DFT results

transition-state theory with Eckart tunneling on r2SCAN-D4//ωB97X-D3(BJ) run on protonolysis reaction Al(CH3)2Cl(g) + HCOOH(g) → Al(HCOO)(CH3)2(g) + HCl(g) (remark: the same calculation in ωB97M-V missed its lab check on rates; overstated, as the saddle lies below the reactants) finished: log₁₀ of the rate coefficient in cm³ molecule⁻¹ s⁻¹ at 100 °C in the high-pressure limit = -11.8, log₁₀ of the rate coefficient in cm³ molecule⁻¹ s⁻¹ at 200 °C in the high-pressure limit = -12.3, log₁₀ of the rate coefficient in cm³ molecule⁻¹ s⁻¹ at 300 °C in the high-pressure limit = -12.5, log₁₀ of the rate coefficient in cm³ molecule⁻¹ s⁻¹ at 400 °C in the high-pressure limit = -12.6
PBEsol (partly with r2SCAN force constants) + T-matrix and Boltzmann transport run on rutile SnO2 (P42/mnm), B on Sn's site, charge -1, B relaxed off the site, like an interstitial beside a vacancy, no free-carrier scattering, 1e20 defects/cm³, averaged over directions (remark: the same calculation in r2SCAN missed its lab check on dopants that give free carriers; the defect's scattering is probably a little low) finished: κ_lat at room temperature with boundary scattering (L = 20 nm) = 7.89 W/m·K, κ_lat at room temperature with boundary scattering (L = 100 nm) = 12.4 W/m·K, κ_lat at room temperature with boundary scattering (L = 1000 nm) = 17.8 W/m·K
r²SCAN run on Ta4N5 (#87), Co_{i} (remark: not checked against measurements) finished: solution energy of Co relative to bulk Co = 1.78 eV
rev-vdW-DF2 run on AlCl/IrAl(110) with mixed Al/Ir termination (remark: this method missed its lab check on binding energies) finished: harmonic free energy of adsorption at 10 Pa and 200 °C = -2.12 eV, harmonic free energy of adsorption at 10 Pa and 300 °C = -1.89 eV, harmonic free energy of adsorption at 10 Pa and 400 °C = -1.65 eV